Crystal  Space group  Method  Result
SrZn₄Sn₃  P4/mmm  r2SCAN meta-GGA  resistivity × MFP, worst axis 29.8 ×10⁻¹⁶ Ω m²
LiZrIrPb  F4̄3m  r2SCAN meta-GGA  calculated minimum direct energy gap 1.90 eV; calculated energy gap including spin-orbit interaction 1.51 eV
InSnCl₃  R3c  r2SCAN+rVV10  In 5s orbital occupancy per atom 1.9; occupied In 5s band center relative to the valence band maximum -1.81 eV; In 5p orbital occupancy per atom 0.8; Sn 5s orbital occupancy per atom 1.8; occupied Sn 5s band center relative to the valence band maximum -4.59 eV; Sn 5p orbital occupancy per atom 1.4
Fr₂KDyCl₆  Fm3̄m  r2SCAN+rVV10  formation enthalpy -2.53 eV per atom
PdPuS₂  P2₁/c  r2SCAN meta-GGA  calculated energy gap including spin-orbit interaction 0.00 eV
GaF3  Im-3  r2SCAN meta-GGA  average electron effective mass 0.50 m_0
SrRh₂Al₁₀  Cmcm  r2SCAN meta-GGA  electric field gradient Vzz at Sr -0.62 ×10²¹ V/m²; EFG asymmetry parameter η at the Sr site 0.73; abs(CQ) for Sr 4.56 MHz; maximum strontium nuclear quadrupole resonance (NQR) frequency 0.726 MHz; electric field gradient Vzz at Rh -2.44 ×10²¹ V/m²; EFG asymmetry parameter η at the Rh site 0.93
Ag₂Nb₃TeS₆  Amm2  r2SCAN meta-GGA  absorptive part of the interband relative permittivity at 3 eV 13; absorptive part of the interband relative permittivity at 5 eV 13
Mg₅Rh  C2/m  r2SCAN meta-GGA  wavelength at the reflectance minimum 620 nm; reflectance at the dip 63 %
Ti3Nb2Ga2  R-3m  r2SCAN meta-GGA  Drude plasma frequency 2.84 eV; root-mean-square Fermi velocity 2.24 ×10⁵ m/s; ρλ 15.0 ×10⁻¹⁶ Ω m²; minimum unscreened plasma frequency 2.61 eV; largest principal plasma frequency 3.24 eV; resistivity scaling figure of merit ρλ for the best axis 11.9 ×10⁻¹⁶ Ω m²
YCd₄O(BO₃)₃  Cm  HSE06 hybrid DFT  calculated minimum direct energy gap 3.90 eV; calculated energy gap including spin-orbit interaction 3.75 eV
Tl₂LaCeS₄  P2/m  r2SCAN+rVV10  Ce-site μ_spin magnitude (incl. SOC) 0.98 μB; spin contribution to the total magnetic moment with SOC 0.99 μB per formula unit